1. adsorbate-free Mo(110), C atom (bonded to H and 2 C, and to Mo of the surface) of intact adsorbed HfCp(NMe2)3, at a coverage of 0.89/nm²: RPBE ΔSCF on r²SCAN+rVV10 geometries (remark: its lab check passed, but had no case like this; partly dissociated, with a bond stretched by over 18%) core-level C 1s binding energy (from the Fermi level, calibrated to one measured line) 284.17 eV
2. Mo(C6H6)2* on N(CH3)2-precovered Si-terminated t-MoSi2(112) (3.6 N(CH3)2 per nm²), periodic surface cell of 1.65 square nanometres: rev-vdW-DF2 (remark: this method missed its lab check on clean surfaces) adsorption energy (negative if bound) -0.71 eV, change in adsorption energy from the clean surface (positive if weaker) 0.33 eV
3. a-InGaZnO (In:Ga:Zn = 1:2:1), O atom (bonded to 2 Ga and 1 Zn; 2.68 Å from the defect) at an O vacancy (charge 0; the missing O was bonded to 1 In and 2 Ga; nearest metals Ga at 1.6 Å, Ga at 1.6 Å, In at 2.9 Å, Ga at 3.1 Å and Zn at 3.1 Å): r²SCAN (remark: such values missed their lab check; a learned potential made the glass) quadrupole coupling C_Q of ¹⁷O 3.76 MHz, field-gradient asymmetry η 0.36
4. rutile SnO2 [P42/mnm], In on Sn's site next to In on Sn's site, charge -1, spin 1/2, about Cs symmetry, nucleus: In with 6 O at 2.06 to 2.21 Å, part of the defect, 2.21 Å from the atom with the most spin: DD-PBE0 on HSE06 geometries quadrupole coupling eQVzz/h of ¹¹⁵In -108 MHz, net spin on the atom (in its Voronoi cell) -0.004 electrons
5. C atom in an interstitial position near the boundary between nitrided SiO2 and 4H-SiC polar faces, 5.6 Å into the amorphous SiO2 from interface 1, the Si face, (0001), of 4H-SiC against nitrided SiO2, bonded to 1 O + 1 Si at charge +2, bonded to 1 O + 2 Si at charge -1, Fermi level at the VBM of 4H-SiC, against graphite: r²SCAN (remark: one site in one model; includes a wider rearrangement of the stack; not checked against measurements) formation energy (charge +1) 4.55 eV, formation energy (charge 0) 4.38 eV, formation energy (charge -1) 7.05 eV
6. titanium nitride [Fm-3m], random substitution of nitrogen by boron, c = 12.0/100 per lattice site, or 24% relative to N sites only: GGA-PBEsol typical distance from B to the nearest B 3.01 Å, typical distance from B to the nearest N 3.01 Å, typical distance from B to the nearest Ti 2.14 Å, typical distance from N to the nearest N 2.98 Å, typical distance from N to the nearest Ti 2.11 Å, typical distance from Ti to the nearest Ti 2.97 Å
7. gas-phase ion-pair formation e⁻ + ZnH(NHtBu) → Zn(NHtBu)⁺ + H⁻ + e⁻: CCSD(T)//ωB97X-D3(BJ) (remark: not checked against measurements) thermochemical threshold energy at 0 K 10.09 eV
8. reaction Ru(C6H6)(tmm)* → Ru(tmm)* + C6H6* on Ru(0001) precovered with 10.1 H per nm², 1.59 nm² cell, tmm: trimethylenemethane: optB88-vdW//rev-vdW-DF2 (remark: the same calculation in rev-vdW-DF2 missed its lab check on clean surfaces' barriers; the search may have missed a lower arrangement of the layer; the clean surface's value is doubtful; DFT didn't follow the whole path) energy of the transition state less that on the clean surface, both relative to the gas 0.08 eV
9. a-InGaZnO (In:Ga:Zn = 1:4:1), Zn atom (bonded to 4 O at 1.89 to 2.09 Å), defect-free, melt-quenched sample 8: r²SCAN (remark: such values missed their lab check; a learned potential made the glass) quadrupole coupling C_Q of ⁶⁷Zn 23.9 MHz, field-gradient asymmetry η 0.72
10. transition state of the gas-phase ligand exchange Ta((CH3)3CN)(N(CH3)2)3 + Al(CH3)3 → Ta((CH3)3CN)(N(CH3)2)2(CH3) + Al(N(CH3)2)(CH3)2, singlet reaction channel: ωB97X-D3(BJ) Ta-N distance (breaking bond) 2.06 Å, Ta-N Mayer bond order (breaking bond) 0.93, Al-C distance (breaking bond) 2.38 Å, Al-C Mayer bond order (breaking bond) 0.41, Ta-C distance (forming bond) 2.33 Å, Ta-C Mayer bond order (forming bond) 0.66
11. two GaSe-type Ga2SSe layers, Se-Ga-Ga-S (from the bottom) on S-Ga-Ga-Se (from the bottom), AbbA CbbC stacked, stacking notation starts at the bottom, capitals mark anions: optB86b-vdW (remark: not checked against measurements) valence band maximum relative to the vacuum above -5.990 eV, conduction band minimum relative to the vacuum above -4.290 eV
12. hafnon (hafnium silicate), Si–B defect pair (Si_Hf–B_Si), charge -2, spin 1/2, about Cs symmetry, nucleus: O with 1 Si at 1.61 Å and 1 Hf at 2.10 Å, 2.37 Å from the atom with the most spin, mean of 2 alike: HSE isotropic ¹⁷O hyperfine coupling a -83.0 MHz, axial ¹⁷O hyperfine coupling b (A∥ = a + 2b) -6.05 MHz, quadrupole coupling eQVzz/h of ¹⁷O -3.37 MHz, field-gradient asymmetry η 0.52, net spin on the atom (in its Voronoi cell) 0.055 electrons, net s spin on the atom (in its PAW sphere) 0.009 electrons
13. In2O3 with an amorphous structure, In atom (bonded to 6 O at 2.06 to 2.31 Å), defect-free, melt-quenched sample 5: r²SCAN (remark: such values missed their lab check, which had only other elements; a learned potential made the glass) quadrupole coupling C_Q of ¹¹⁵In 141 MHz, field-gradient asymmetry η 0.07
14. bare β-Ga2O3(010), ordered monolayer of the amine C10H6F17N (R-NH2 → RNH2*, R = 1H,1H,2H,2H-perfluorodecyl), coverage 1.46 molecules nm⁻², 1 per surface cell: optB88-vdW on rev-vdW-DF2 geometries (remark: not checked against measurements; the uncoated surface has a lower, rebuilt form) reaction energy per molecule (from the uncoated surface and the gas, negative if favourable) -3.15 eV
15. amorphous In-Ga-Zn oxide (In:Ga:Zn = 2:1:3), O atom (neighbours Ga at 1.85 Å (which has 3 O), Zn at 2.01 Å (4 O), In at 2.33 Å (5 O), In at 2.46 Å (6 O); 2.61 Å from the defect) at an O vacancy holding one H (charge -1; as H on metal; the missing O was bonded to 1 Ga and 3 Zn; nearest metals Ga at 1.8 Å, Zn at 1.9 Å, Zn at 2.5 Å, Zn at 2.9 Å and Zn at 3.3 Å): r²SCAN ΔSCF (remark: not checked against measurements; a learned potential made the glass; it may ionize in a larger cell; metals trap two of the electrons, and in HSE06 such forms are almost never as stable as charge +1; without the cell's charged background, about 0.2 eV higher per unit of positive charge) core-level O 1s binding-energy shift (relative to its element's mean in the defect-free film) 0.24 eV
16. α-quartz SiO2(0001) with 9.7 geminal silanols per nm², etch step (*O)2SiF2 + HCl(g) + NH3(g) → (*O)SiClF2 + *OH + NH3(g) (HCl breaking the Si-O back bond, with NH3 as the proton's relay), 1.44 nm² cell: r²SCAN+rVV10 (remark: this method missed its lab check on barriers; a higher saddle may lie on the way; a proton is already shared or passed in the adsorbed state; the saddle covers only a later part of the step) activation barrier (from the adsorbed state) 1.81 eV
17. a-InGaZnO (In:Ga:Zn = 1:1:2), In atom (bonded to 5 O; to 6 O without the defect; 2.34 Å from the defect) at an O vacancy (charge +2; the missing O was bonded to 2 In and 2 Zn; nearest metals Zn at 2.3 Å, In at 2.3 Å, In at 2.3 Å, Zn at 2.8 Å and Zn at 3.2 Å): r²SCAN (remark: such values missed their lab check, which had only other elements; a learned potential made the glass) quadrupole coupling C_Q of ¹¹⁵In -226 MHz, field-gradient asymmetry η 0.62
18. wurtzite aluminum nitride, Al-site Pt (Pt_Al), charge +1, spin 1, about C3v symmetry, nucleus: N with 3 Al at 1.88 to 1.91 Å and 1 Pt at 2.05 Å, 2.05 Å from the atom with the most spin, mean of 3 alike: HSE principal ¹⁴N hyperfine value (smallest in size) 0.81 MHz, principal ¹⁴N hyperfine value (middle in size) 6.23 MHz, principal ¹⁴N hyperfine value (largest in size) 17.9 MHz, core-polarization part of the isotropic ¹⁴N hyperfine coupling -7.07 MHz
19. a bilayer of GaSe-type GaInS2 (S-In-Ga-S from the bottom) on SnS2 in AbC AccA stacking, sites lettered from the bottom, anions in capitals, strained to a common lattice: HSE06 on r²SCAN+rVV10 geometries (remark: not checked against measurements) calculated band gap 2.08 eV
20. SiHF3 adsorbate on the Co/Si-terminated CoSi2(110) facet: rev-vdW-DF2 zero-point energy change on adsorption 0.02 eV, net Bader charge on the adsorbate -0.05 e, work function change on adsorption (one adsorbate per 1.21 nm²) 0.14 eV, highest harmonic wavenumber of the adsorbate 2290 cm-1
21. the aqueous cleavage of the Si-O bond of Si(NH2)3-OSiH3 (a cluster model of silicon oxynitride) by HF with HCl, 3 further explicit waters, etchant at 1 mol/L, its parts already together, associative path: PBE0-D3(BJ)/SMD//B3LYP-D4 (remark: this method missed its lab check; probably overstates the barrier, as another protonated group would leave first) Gibbs energy barrier at 25 °C (largest rise from the reactants or any minimum reached first, even off the path) 99.7 kJ/mol, log10 of the Eyring rate per bond in s⁻¹ (25 °C, 1 mol/L of preassociated etchant) -4.7
22. iridium monosilicide [Pnma], Ir-site Cr (Cr_Ir): PBEsol on r²SCAN geometries (remark: not checked against measurements) solution energy (against bulk Cr and bulk Ir) 1.12 eV
23. Si42C10O64 model of amorphous silicon oxycarbide containing 9 at.% carbon and no hydrogen, reaction Si-O + H2S → Si-SH + H-O of one molecule with one Si-O bond, arithmetic mean across 3 typical bonds: r²SCAN on r²SCAN+rVV10 geometries (remark: barely checked against measurements; the glass is a bond-switching model; probably about 0.2 eV too low, to judge by coupled cluster on molecules; at some sites a higher saddle may lie on the way) transition-state energy (relative to the free gas and the empty glass) 2.77 eV, activation barrier (from the molecule's lowest state beside the bond) 2.94 eV
24. a-In-Ga-O (cation ratio In:Ga = 1:2), O atom (bonded to 3 Ga at 1.88 to 1.96 Å), defect-free, melt-quenched sample 3: HSE06 on r²SCAN geometries (remark: such values missed their lab check; a learned potential made the glass) quadrupole coupling C_Q of ¹⁷O 6.56 MHz
25. amorphous solid Ru36Al54C10, melt-quench model: GGA-PBEsol (remark: some light atoms bonded to each other; not fully relaxed; a learned potential made the glass) density 6.25 g/cm³
26. ruthenium monosilicide [Pm-3m], Li diffusion by exchange with a vacancy, replacing silicon, with a silicon-site vacancy as its partner: r²SCAN (remark: not checked against measurements; may not be converged with the cell's size) solute-vacancy binding energy (positive if they attract) -0.44 eV
27. m-hafnium oxide, Nb–La defect pair (Nb_Hf–La_Hf), charge +1, spin 1/2, about C1 symmetry, nucleus: La with 7 O at 2.30 to 2.42 Å, part of the defect, 4.38 Å from the atom with the most spin: HSE net spin on the atom (in its Voronoi cell) 0.023 electrons, net s spin on the atom (in its PAW sphere) 0.003 electrons, net p spin on the atom (in its PAW sphere) 0.015 electrons, net d spin on the atom (in its PAW sphere) 0.003 electrons, net f spin on the atom (in its PAW sphere) 0.003 electrons
28. O-site F in amorphous In-Zn mixed oxide ([In]:[Zn] = 1:3), averaged across sites: HISS + transition-state theory with r²SCAN prefactors (remark: a learned potential made the glass; not checked against measurements; a lower hop is often missed; one hop doesn't show how mobile it is) log10 of the lowest-barrier hop's rate per second (charge +1, F moves to another place, at 100 °C) -10.3, log10 of the lowest-barrier hop's rate per second (charge +1, F moves to another place, at 250 °C) -3.7, log10 of the lowest-barrier hop's rate per second (charge +1, F moves to another place, at 400 °C) 0.0
29. single Ge adatom on the bare wurtzite ZnO(10-10) surface: r²SCAN+rVV10 (remark: not checked against measurements; a lower site may have been missed; the adatom is metastable, as it's lower once it enters or rearranges the surface) adsorption energy from the free atom (negative if bound) -2.705 eV
30. m-ZrO2 (P21/c) with 1.56% S on the anion sublattice, unstrained Zr32O63S supercell: r²SCAN+rVV10 mean Bader charge of Zr 2.67 e, mean Bader charge of O -1.34 e, mean Bader charge of S -1.14 e
31. hexagonal lanthanum oxide, La-site Ti (Ti_La), charge +2, spin 1/2, about Cs symmetry, nucleus: O with 4 La at 2.37 to 2.44 Å, 2.96 Å from the atom with the most spin, mean of 2 alike: HSE isotropic ¹⁷O hyperfine coupling a -2.18 MHz, axial ¹⁷O hyperfine coupling b (A∥ = a + 2b) -3.42 MHz, quadrupole coupling eQVzz/h of ¹⁷O -0.58 MHz, field-gradient asymmetry η 0.18, net spin on the atom (in its Voronoi cell) 0.018 electrons, net p spin on the atom (in its PAW sphere) 0.017 electrons
32. rhodium [Fm-3m], (13 11 -1)-oriented surface, off-cut from (110), not reconstructed: GGA-PBEsol (remark: not checked against measurements) surface energy 2.94 J/m²